{"formula": "SnVSe4", "sg": "P2/m", "case": "free-standing 2D crystal, 2-layer", "xc": "DFT (LDA)", "net magnetic moment μ [Bohr magnetons per atom]": 0.12}
{"formula": "Ni2WTi", "sg": "P4/mmm", "xc": "DFT-PBEsol", "net magnetic moment μ [Bohr magnetons per atom]": 0.00}
{"formula": "Pd2Co2Fe", "sg": "C2/m", "xc": "DFT-PBEsol", "net magnetic moment μ [Bohr magnetons per atom]": 1.39}
{"formula": "L10 PtNi(110) slab", "case": "film thickness 15.4 Å", "xc": "DFT (LDA)", "net magnetic moment μ [Bohr magnetons per atom]": 0.50}
{"formula": "FeCo", "case": "(110)-oriented slab, ca. 8 Å thick, outermost iron exchanged for titanium", "xc": "DFT (LDA)", "net magnetic moment μ [Bohr magnetons per atom]": 1.08}
{"formula": "Pt3Au2Cu", "case": "(100) film, about 9 Å thick (on the ordered crystal's own axes), with Ni for the outermost Au", "xc": "DFT-PBEsol", "net magnetic moment μ [Bohr magnetons per atom]": 0.23}
{"formula": "MnCoP", "sg": "Pnma", "xc": "WC", "net magnetic moment μ [Bohr magnetons per atom]": 0.98, "experimental value": "saturation moment per atom 1 μB (approximate)"}
{"formula": "Gd2O2Se", "sg": "I4/mmm", "xc": "DFT-PBEsol", "net magnetic moment μ [Bohr magnetons per atom]": 2.80}
{"formula": "Ni6FeMn", "sg": "P4/mmm", "xc": "DFT-PBE", "net magnetic moment μ [Bohr magnetons per atom]": 1.24}
{"formula": "GaCoAgO3(100) slab", "sg": "Pmn21", "case": "film thickness 8.0 Å", "xc": "r²SCAN+rVV10", "net magnetic moment μ [Bohr magnetons per atom]": 0.51}
{"formula": "MnCdV2O7", "sg": "C2", "xc": "DFT-PBEsol", "remark": "not the ground state", "net magnetic moment μ [Bohr magnetons per atom]": 0.45}
{"formula": "Bi2Fe2CuAu", "case": "(001)-oriented slab, ca. 8 Å thick, outermost bismuth exchanged for antimony", "xc": "DFT-PBE", "net magnetic moment μ [Bohr magnetons per atom]": 0.98}
{"formula": "Fe6ZrSi6", "sg": "P6/mmm", "xc": "DFT-PBEsol", "remark": "not the ground state", "net magnetic moment μ [Bohr magnetons per atom]": 0.55}
{"formula": "PdCo(110) slab", "sg": "Pmmm", "case": "film thickness 4.2 Å", "xc": "DFT-PBEsol", "net magnetic moment μ [Bohr magnetons per atom]": 1.07}
{"formula": "MoB2", "case": "(11-20) film, about 11 Å thick, with Cr for the outermost Mo", "xc": "rev-vdW-DF2", "net magnetic moment μ [Bohr magnetons per atom]": 0.18}
{"formula": "Mn2AlSb", "sg": "P21", "xc": "DFT-PBE", "net magnetic moment μ [Bohr magnetons per atom]": 1.05}
{"formula": "NiPd(001) slab", "sg": "Pmmn", "case": "film thickness 21.6 Å", "xc": "vdW-DF-cx", "net magnetic moment μ [Bohr magnetons per atom]": 0.53}
{"formula": "B2 TiCo(110) slab", "case": "film thickness 4.2 Å", "xc": "DFT-r2SCAN", "remark": "doubtful", "net magnetic moment μ [Bohr magnetons per atom]": 0.02}
{"formula": "PdAu3", "case": "(111) film, about 9 Å thick, with Fe for the outermost Au", "xc": "DFT-PBEsol", "net magnetic moment μ [Bohr magnetons per atom]": 1.19}
{"formula": "bcc Fe(001) slab", "case": "film thickness 14.2 Å", "xc": "DFT-PBE", "net magnetic moment μ [Bohr magnetons per atom]": 2.43}
{"formula": "FeOCl", "sg": "Pmmn", "xc": "DFT (LDA)", "net magnetic moment μ [Bohr magnetons per atom]": 1.31}
{"formula": "Cr2Cl3Br3", "sg": "R3", "case": "free-standing 2D crystal, 2-layer", "xc": "rev-vdW-DF2", "net magnetic moment μ [Bohr magnetons per atom]": 0.75}
{"formula": "Ni2Pd(101) slab", "sg": "I4/mmm", "case": "film thickness 7.7 Å", "xc": "DFT-PBE", "net magnetic moment μ [Bohr magnetons per atom]": 0.59}
{"formula": "Cu3Au-type Ni3Pt", "xc": "DFT-PBEsol", "net magnetic moment μ [Bohr magnetons per atom]": 0.62, "experimental value": "saturation moment per atom 0.415 μB (Cu3Au type, 0 K, ordered state)"}